crystal & space group & case & functional & calculated electronic band gap [eV] & lab value \\
\hline
Sc2ZnAl3 & R-3m, #166 & +1.5% biaxial strain in the (0001) plane, other dimensions held & r²SCAN-L & 0.00 & - \\
ordered SnS0.2Se0.6Te0.2 & R3m, #160 & - & HSE06 & 0.31 & - \\
ordered RbAgSe0.5Te0.5 & P-6m2, #187 & - & r2SCAN & 0.26 & - \\
SiC & P-6m2 & -1% uniaxial strain along [11-20] & r²SCAN+rVV10 & 2.10 & unstrained SiC (α, P63mc): band gap = 3.02 eV (indirect) \\
ZrC2 & P6/mmm, #191 & on the lattice of ZrB2 & AM05 & 0.00 & - \\
CaMgSeS & Amm2, #38 & -1.2% uniaxial strain along [010] & HSE06 & 3.61 & - \\
ZrNbN2 & P-6 & - & HISS & 0.00 & - \\
GaAl2P2Sb & Imm2, #44 & on the lattice of GaAl2P2As & HSE06 & 1.41 & - \\
sodium hydride & P63/mmc, #194 & - & r2SCAN & 2.99 & - \\
In2C3N6 & C2/m, #12 & - & DD-RSH-CAM+SOC & 2.98 & - \\
gamma-germanium(IV) nitride & - & -1% uniaxial strain along [001] & GLLB-SC & 3.76 & - \\
sodium disulfide & C2/m, #12 & - & HSE06 & 2.51 & - \\